Formula	Symmetry	Case	Method	Remark	Result
LiAlNi₄Se₈	#119	-	AM05	-	electronic density of states near the Fermi level (within about 0.4 eV) 0.622 states/eV per atom
CaZrNb2O8	C2	neutral O vacancy (site 1 of 4), 24-atom cell, from the pure elements	DFT-PBE	-	formation enthalpy 5.4 eV
ordered In₀.₂Al₀.₈As₀.₈Sb₀.₂	#44	(010) surface plane, 8.2 Å slab	MACE-MPA-0 (machine-learned potential)	-	surface formation energy 0.5 J m⁻²
corundum-type In₂O₃	-	(0001) surface plane, 4.9 Å slab	DFT-PBE	doubtful: it includes the strain energy of another functional's geometry	surface formation energy 1.2 J m⁻²
LaTa₃O₉	#12	chlorine substitutional on oxygen (site 2 of 7), 1/18 substitution	vdW-DF2	doubtful: it includes the strain energy of another functional's geometry	energy of substitution 3.4 eV
CdZrO3	R32	-	DFT-PBEsol	-	stiffness matrix element C33 195.6 GPa; stiffness matrix element C44 38.01 GPa; ν_H 0.376; longitudinal sound speed in the polycrystalline material 5.713 km/s; shear sound speed (polycrystalline) 2.550 km/s; Debye temperature derived from elastic moduli 362.3 K
ordered Sn₀.₅₆₂₅Si₀.₄₃₇₅	#8	-	PET-OMat-S+D3(BJ) (machine-learned potential)	-	G_Hill 31.32 GPa; VRH Young's modulus 78.34 GPa; ν_H 0.251; empirically estimated Vickers hardness 4.729 GPa
In₃Ga₃As₂P₄	#8	-	hybrid DFT (HSE06)	-	theoretical E_gap 1.2 eV
GaAlO₃	#167	-	MACE-MPA-0 (machine-learned potential)	-	average volume per atom 9 Å^3/atom
Ti3Co3Si2Ge	P-6	-	DFT (r2SCAN)	doubtful: it includes the strain energy of another functional's geometry	ΔH_f -0.7 eV/atom
ordered Mg₀.₂₅Zn₀.₇₅O	#8	(010) surface plane, 8.2 Å slab	MACE-MPA-0 (machine-learned potential)	-	surface formation energy 1.0 J m⁻²
ordered MnSi₀.₅Ge₀.₅	#4	(100) surface plane, 9.3 Å slab	DFT-PBE	-	surface formation energy 1.5 J m⁻²
ScAlO₃	#161	cadmium substitutional on aluminum, 1/8 substitution	DFT (LDA)	doubtful: it includes the strain energy of another functional's geometry	energy of substitution 8.2 eV
ordered W₀.₅Mo₀.₅	#11	-	PET-OMAD-S (machine-learned potential)	-	ΔH_f 0.0 eV/atom
Y₂Sc₃N₅	#12	(100) surface plane, 4.8 Å slab	DFT (LDA)	doubtful: it includes the strain energy of another functional's geometry	surface formation energy 3.3 J m⁻²
WSSe	#164	isolated sheet, 1-layer	DFT (r2SCAN)	-	electron band mass 0.33 mₑ